DFT results

* Ir1 Te1 Zn1 (F-43m, cubic): r²SCAN+rVV10 density ρ 11.15 g/cm3, ΔE vs. competing phases 270 meV per atom, cohesive energy 4.01 eV atom⁻¹, total density of states (TDOS) at EF 0.44 per eV per atom
* Nb3 Te4 (P6_3/m, hexagonal): r²SCAN+rVV10 density ρ 7.20 g/cm3, ΔE vs. competing phases -33 meV per atom, cohesive energy 4.89 eV atom⁻¹, total density of states (TDOS) at EF 0.48 per eV per atom
* full-Heusler ScCo2Sn: r²SCAN density ρ 7.78 g/cm3, ΔE vs. competing phases -16 meV per atom, cohesive energy 4.55 eV atom⁻¹, total density of states (TDOS) at EF 0.26 per eV per atom
* Ge1 Sn1 Te2 (Cc, monoclinic): r²SCAN density ρ 5.99 g/cm3, ΔE vs. competing phases 32 meV per atom, cohesive energy 3.05 eV atom⁻¹
* Nb2 Sb1 Te6 Ti1 (Fmm2, orthorhombic): r²SCAN density ρ 7.68 g/cm3, ΔE vs. competing phases 57 meV per atom, cohesive energy 3.90 eV atom⁻¹
* Be1 O3 Zn2 (Cmc2_1, orthorhombic): r²SCAN density ρ 5.28 g/cm3, ΔE vs. competing phases 21 meV per atom, cohesive energy 4.61 eV atom⁻¹
* As1 Li2 Pt1 (F-43m, cubic): r²SCAN density ρ 8.62 g/cm3, ΔE vs. competing phases 55 meV per atom, cohesive energy 3.63 eV atom⁻¹, total density of states (TDOS) at EF 0.33 per eV per atom
* BaAu6In4 (P-6): r²SCAN density ρ 11.97 g/cm3, ΔE vs. competing phases 34 meV per atom, cohesive energy 3.34 eV atom⁻¹, total density of states (TDOS) at EF 0.44 per eV per atom